DFT results

compound; system; method; remark; core-level Ga 2p binding-energy shift (relative to its element's mean in the defect-free film, mean over 5 sites where that is Ga) [eV]; core-level Ga 2p binding-energy shift (relative to its element's mean in the defect-free film, lowest of 5 sites where that is Ga) [eV]; core-level Ga 2p binding-energy shift (relative to its element's mean in the defect-free film, highest of 5 sites where that is Ga) [eV]
a-InGaZnO4 (low density, 4.75 g/cc); "metal with a share of the trapped electrons at an O vacancy holding one H (charge -1; with two electrons trapped on metals)"; r²SCAN ΔSCF; "not checked against measurements; a learned potential made the glass; without the cell's charged background, about 0.2 eV higher per unit of positive charge; some sites may ionize in a larger cell; some sites aren't minima in HSE06; most sites are probably less stable than at charge +1"; -0.66; -0.99; -0.03